Simulation summary

## Mg2In4Ga [P1], Zn substituting for In (site 8 of 8), 1 in 16
PBEsol results
substitution energy: 0.3 eV

## Ti$_{4}$ZnGeC$_{2}$ [No. 187], F$_\text{C}$, substitution level 1/8
PBEsol results
substitution energy: -1.1 eV

## Ag$_{2}$HgSiSSe$_{3}$ [No. 8], Te$_\text{S}$, substitution level 1/4
LDA results
substitution energy: 0.9 eV

## YScPt2 [Fm-3m], Mn substituting for Sc, 1 in 8
MACE-MPA-0 (machine-learned potential) results
substitution energy: 1.7 eV

## SrCu$_{2}$GeSe$_{4}$ [No. 40], Ga$_\text{Ge}$, substitution level 1/4
HSE06 results
substitution energy: -0.1 eV

## B20 PdAl, Au$_\text{Pd}$, substitution level 1/16
HSE06 results
remark: doubtful
substitution energy: 0.9 eV

## In$_{3}$Ga$_{2}$P$_{2}$Sb$_{3}$ [No. 5], Zn$_\text{Ga}$, substitution level 1/6
PBEsol results
substitution energy: 0.6 eV

## Ga$_{4}$VO$_{8}$ [No. 12], Sn$_\text{Ga}$ (4-fold site), substitution level 1/8
HSE06 results
remark: doubtful: it includes the strain energy of another functional's geometry
substitution energy: 2.5 eV

## Ga$_{7}$P$_{3}$As$_{4}$ [No. 44], Be$_\text{Ga}$ (site 4 of 7), substitution level 1/14
HSE06 results
substitution energy: 1.2 eV

## Ti$_{2}$GaN [No. 194], Sb$_\text{Ti}$, substitution level 1/16
PET-MAD-S 1.6 (machine-learned potential) results
substitution energy: 4.9 eV

## Ca$_{3}$InNSb$_{2}$ [No. 71], Te$_\text{Sb}$, substitution level 1/10
HSE06 results
substitution energy: -1.3 eV

## Zr2Pt2GaAl [P-6m2], Si substituting for Ga, 1 in 6
PBEsol results
substitution energy: -0.2 eV

## FePSe [No. 14], Si$_\text{P}$, substitution level 1/12
WC results
remark: doubtful: it includes the strain energy of another functional's geometry
substitution energy: 0.8 eV

## YSc$_{2}$N$_{3}$ [No. 59], Hf$_\text{Sc}$ (site 1 of 2), substitution level 1/8
PET-OMAD-S+D3(BJ) (machine-learned potential) results
substitution energy: -0.6 eV

## K2MgC2O6 [R-3m], B substituting for C, 1 in 8
vdW-DF-C09 results
remark: doubtful: it includes the strain energy of another functional's geometry
substitution energy: -1.1 eV

## Rb$_{2}$LaOsO$_{6}$ [No. 225], Ba$_\text{La}$, substitution level 1/4
r2SCAN results
remark: doubtful
substitution energy: 2.9 eV

## BaGa$_{2}$O$_{4}$ [No. 40], Ge$_\text{Ga}$, substitution level 1/12
PET-OMat-S (machine-learned potential) results
substitution energy: 0.6 eV

## Zr$_{4}$RuAlC$_{2}$ [No. 187], Ge$_\text{C}$, substitution level 1/8
MS1 results
remark: doubtful: it includes the strain energy of another functional's geometry
substitution energy: 2.8 eV

## CsLi$_{2}$BaBr$_{5}$ [No. 123], Rb$_\text{Ba}$, substitution level 1/4
PBEsol results
substitution energy: 4.0 eV

## Ti3Zn2Ga [C2/m], Si substituting for Ga, 1 in 6
HSE06 results
substitution energy: -0.4 eV

## CdSn$_{5}$Te$_{6}$ [No. 12], Sb$_\text{Sn}$ (site 1 of 3), substitution level 1/15
r2SCAN results
remark: doubtful
substitution energy: 0.7 eV

## ordered Sn$_{0.4375}$Ge$_{0.4375}$Si$_{0.125}$ [No. 156], Pb$_\text{Ge}$ (site 3 of 7), substitution level 1/21
r2SCAN+rVV10 results
substitution energy: 0.6 eV

## Sn$_{3}$GeSi$_{2}$N$_{8}$ [No. 160], As$_\text{N}$ (next to 2 Si and 2 Sn), substitution level 1/16
optB88-vdW results
remark: doubtful: it includes the strain energy of another functional's geometry
substitution energy: 2.7 eV

## vysotskite (PdS), Cd$_\text{Pd}$ (site 2 of 3), substitution level 1/16
HSE06 results
substitution energy: 0.3 eV

## Tl$_{2}$TeCl$_{2}$Br$_{4}$ [No. 12], Cd$_\text{Tl}$, substitution level 1/8
PBEsol results
substitution energy: 1.2 eV

## Cd$_{3}$Zn$_{5}$S$_{5}$Se$_{3}$ [No. 8], As$_\text{Se}$ (next to 2 Cd and 2 Zn), substitution level 1/6
HSE06 results
substitution energy: 2.3 eV

## ordered Mg$_{0.5}$Hg$_{0.5}$S [No. 122], As$_\text{S}$, substitution level 1/16
N12 results
remark: doubtful: it includes the strain energy of another functional's geometry
substitution energy: 2.3 eV

## β-Ti3Au [Pm-3n], Ca substituting for Ti, 1 in 24
PBEsol results
substitution energy: 2.3 eV

## PtTe [No. 166], Al$_\text{Pt}$, substitution level 1/14
vdW-DF2 results
remark: doubtful: it includes the strain energy of another functional's geometry
substitution energy: -0.4 eV

## ScHfP$_{2}$ [No. 141], Mo$_\text{Hf}$, substitution level 1/8
r2SCAN+SOC results
substitution energy: 2.9 eV

## CrB-type ScSi [No. 63], Ca$_\text{Sc}$, substitution level 1/14
PBEsol results
substitution energy: 1.2 eV

## CsCl-type RhIn, Ta$_\text{Rh}$, substitution level 1/16
LDA results
remark: doubtful: it includes the strain energy of another functional's geometry
substitution energy: 2.3 eV